{"formula": "Pt2Si", "sg": "P63/mmc", "case": "under 8 GPa", "xc": "PBEsol", "remark": "doubtful", "lattice parameter c [angstrom]": 5.821, "longest Pt–neighbour distance in the first coordination sphere [angstrom]": 2.911}
{"formula": "Sn2NiPtZr2", "sg": "R3m", "case": "-1.5% [1-100] uniaxial strain", "xc": "PBE", "lattice parameter c [angstrom]": 21.87, "crystallographic density Dx [g/cc]": 9.054, "⟨dNN⟩ [angstrom]": 2.669, "min. Ni–1NN distance [angstrom]": 2.649, "longest Ni–neighbour distance in the first coordination sphere [angstrom]": 2.711, "avg. transverse strain εT [%]": 0.432}
{"formula": "Ga3In3N4As2", "sg": "P3m1", "case": "(10-10) biaxial strain, ε = +1%", "xc": "PBE", "lattice parameter c [angstrom]": 18.34, "crystallographic density Dx [g/cc]": 5.878, "⟨dNN⟩ [angstrom]": 2.199, "min. As–1NN distance [angstrom]": 2.375, "longest As–neighbour distance in the first coordination sphere [angstrom]": 2.550, "lattice strain perpendicular to the (10-10) planes [%]": -0.757}
{"formula": "cinnabar-type HgSe", "case": "(10-10) biaxial strain, ε = +3%", "xc": "PBEsol", "lattice parameter c [angstrom]": 9.981, "crystallographic density Dx [g/cc]": 8.860, "⟨dNN⟩ [angstrom]": 2.542, "min. Hg–1NN distance [angstrom]": 2.537, "longest Hg–neighbour distance in the first coordination sphere [angstrom]": 2.562, "lattice strain perpendicular to the (10-10) planes [%]": -2.778, "lab value": "unstrained HgSe (sphalerite, F-43m): density = 8.25 g/cm³"}